At the HSE06+SOC level, holes in copper(I) tetrathiophosphate (space group I-42m) shows a Seebeck coefficient at 600 K (doping 1e+18 per cm³) of 750 μV/K, a Seebeck coefficient at 600 K (doping 1e+19 per cm³) of 552 μV/K, a Seebeck coefficient at 600 K (doping 1e+20 per cm³) of 359 μV/K and a Seebeck coefficient at 600 K (doping 1e+21 per cm³) of 184 μV/K.

At the r2SCAN+SOC level, free carriers (electrons) in Ca1 N2 Sr1 Zn1 (space group I4mm) (remark: The undoped crystal's own electrons and holes change the coefficient by 10 μV/K or more up to 10¹⁸ per cm³ at 900 K, and the second set's often at heavier doping and lower temperature too. Those values hang on the gap, and on giving electrons and holes the same relaxation time. r2SCAN usually makes a gap too narrow. HSE06 gives these bands a gap of 1.68 eV) shows a Seebeck coefficient at 600 K (doping 1e+18 per cm³) of -748 μV/K, a Seebeck coefficient at 600 K (doping 1e+19 per cm³) of -550 μV/K, a Seebeck coefficient at 600 K (doping 1e+20 per cm³) of -354 μV/K and a Seebeck coefficient at 600 K (doping 1e+21 per cm³) of -172 μV/K.

According to HSE06+SOC, free carriers (electrons) in diantimony tritelluride (space group C2/m) has a Seebeck coefficient at 600 K (doping 1e+18 per cm³) of -307 μV/K, a Seebeck coefficient at 600 K (doping 1e+19 per cm³) of -296 μV/K, a Seebeck coefficient at 600 K (doping 1e+20 per cm³) of -129 μV/K and a Seebeck coefficient at 600 K (doping 1e+21 per cm³) of -41 μV/K.

At the HSE06+SOC level, holes in Bi5 La1 O9 (space group Cm) shows a Seebeck coefficient at 600 K (doping 1e+18 per cm³) of 726 μV/K, a Seebeck coefficient at 600 K (doping 1e+19 per cm³) of 528 μV/K, a Seebeck coefficient at 600 K (doping 1e+20 per cm³) of 328 μV/K and a Seebeck coefficient at 600 K (doping 1e+21 per cm³) of 118 μV/K.

According to r2SCAN+SOC, holes in SrMg2P2 (space group P-3m1) has a Seebeck coefficient at 600 K (doping 1e+18 per cm³) of 664 μV/K, a Seebeck coefficient at 600 K (doping 1e+19 per cm³) of 466 μV/K, a Seebeck coefficient at 600 K (doping 1e+20 per cm³) of 274 μV/K and a Seebeck coefficient at 600 K (doping 1e+21 per cm³) of 108 μV/K.

According to HSE06+SOC, holes in Bi3 In1 O16 Ta4 (space group P1) has a Seebeck coefficient at 600 K (doping 1e+18 per cm³) of 709 μV/K, a Seebeck coefficient at 600 K (doping 1e+19 per cm³) of 511 μV/K, a Seebeck coefficient at 600 K (doping 1e+20 per cm³) of 312 μV/K and a Seebeck coefficient at 600 K (doping 1e+21 per cm³) of 112 μV/K.

According to r2SCAN+SOC, free carriers (electrons) in β-gallium monoselenide (space group P6_3/mmc) has a Seebeck coefficient at 600 K (doping 1e+18 per cm³) of -620 μV/K, a Seebeck coefficient at 600 K (doping 1e+19 per cm³) of -423 μV/K, a Seebeck coefficient at 600 K (doping 1e+20 per cm³) of -240 μV/K and a Seebeck coefficient at 600 K (doping 1e+21 per cm³) of -92 μV/K.

At the r2SCAN+SOC level, holes in ZrAsO4 (space group Cm) shows a Seebeck coefficient at 600 K (doping 1e+18 per cm³) of 783 μV/K, a Seebeck coefficient at 600 K (doping 1e+19 per cm³) of 585 μV/K, a Seebeck coefficient at 600 K (doping 1e+20 per cm³) of 387 μV/K and a Seebeck coefficient at 600 K (doping 1e+21 per cm³) of 189 μV/K.

According to r2SCAN+SOC, holes in ThGa2 (space group I41/amd) (remark: The undoped crystal's own electrons and holes change the coefficient by 10 μV/K or more up to 10²⁰ per cm³ at 300 K, up to 10²⁰ at 600 K and up to 10²¹ at 900 K, and the second set's often at heavier doping and lower temperature too. Those values hang on the overlap, and on giving electrons and holes the same relaxation time. r2SCAN can close a real gap. HSE06 gives these bands no gap) has a Seebeck coefficient at 600 K (doping 1e+18 per cm³) of 6 μV/K, a Seebeck coefficient at 600 K (doping 1e+19 per cm³) of 9 μV/K, a Seebeck coefficient at 600 K (doping 1e+20 per cm³) of 34 μV/K and a Seebeck coefficient at 600 K (doping 1e+21 per cm³) of 63 μV/K.

At the r2SCAN+SOC level, holes in TiFe4Si3 (space group P4/mmm) (remark: The undoped crystal's own electrons and holes change the coefficient by 10 μV/K or more up to 10¹⁹ per cm³ at 300 K, up to 10²⁰ at 600 K and up to 10²⁰ at 900 K, and the second set's often at heavier doping and lower temperature too. Those values hang on the gap, and on giving electrons and holes the same relaxation time. HSE06 gives these bands a gap of 1.10 eV) shows a Seebeck coefficient at 600 K (doping 1e+18 per cm³) of 154 μV/K, a Seebeck coefficient at 600 K (doping 1e+19 per cm³) of 161 μV/K, a Seebeck coefficient at 600 K (doping 1e+20 per cm³) of 169 μV/K and a Seebeck coefficient at 600 K (doping 1e+21 per cm³) of 64 μV/K.

According to HSE06+SOC, holes in Al1 Cu2 Ga1 S2 Se2 (space group C2) has a Seebeck coefficient at 600 K (doping 1e+18 per cm³) of 674 μV/K, a Seebeck coefficient at 600 K (doping 1e+19 per cm³) of 477 μV/K, a Seebeck coefficient at 600 K (doping 1e+20 per cm³) of 289 μV/K and a Seebeck coefficient at 600 K (doping 1e+21 per cm³) of 141 μV/K.

At the HSE06+SOC level, holes in half-Heusler ThRhSb shows a Seebeck coefficient at 600 K (doping 1e+18 per cm³) of 606 μV/K, a Seebeck coefficient at 600 K (doping 1e+19 per cm³) of 411 μV/K, a Seebeck coefficient at 600 K (doping 1e+20 per cm³) of 241 μV/K and a Seebeck coefficient at 600 K (doping 1e+21 per cm³) of 131 μV/K.